| compound | case | theory | remark | per-cell infrared absorption intensity for light polarized normal to the surface [km/mol] |
|---|---|---|---|---|
| SiO2(101) (α-cristobalite, 4.9 single silanols/nm²) | band of the torsion of OH bonded to Hf (one mode per cell) at the reacting site before the step Hf-O-H* + ZrCl4 → Hf-O-ZrCl3* + HCl (earlier: HfCl4 binds at O-H and loses Cl as HCl, then H2O replaces the grafted group's Cl with OH, releasing HCl (three times)), lateral cell size 1.6 nm² | GGA-PBEsol | not checked against measurements; less sure, as it couples to atoms that were held | 11 |
| clean Si(001)-2×1 | band of the scissor of GeH2 bonded to Ge (mixed with the scissor of GeH2 bonded to Ge and Si; one mode per cell) at the reacting site after the step Ge2H6(g) → Ge2H5* + H* (at neighbouring atoms of two dimers in one row (bare Si and bare Si)), 2.4 nm² cell | GGA-PBEsol | not checked against measurements; the product may have lower forms | 1.7 |